Calculated properties

[r2SCAN] interstitial C at the Σ3 (112)[1-10] symmetric tilt grain boundary in CsCl-type RhAl, one solute atom per 0.87 nm² (remark: not checked against measurements): change in ideal work of separation per segregant atom, Rice-Wang thermodynamic model, segregant remaining at its as-fractured site (negative if embrittling) = -0.09 eV, change in work of separation per unit area (solute left in its as-cleaved position) = -0.02 J/m², free-surface segregation energy from an interstitial site in bulk RhAl (negative if bound), solute left where the cleavage finds it = -2.14 eV
[RPBE] S at the coincidence interface of Rh(111) with N-terminated wurtzite AlN(000-1), one solute atom per 0.75 nm², matched at 4:3 surface cells, rotated by 30°, AlN strained by -0.1% and -0.1% (remark: the same calculation in r2SCAN missed its lab check; an idealized interface, with no sites tried inside the AlN): free-surface minus interface segregation energy per solute atom (Rice-Wang, negative = embrittling), with the solute on the Rh fracture surface = -1.67 eV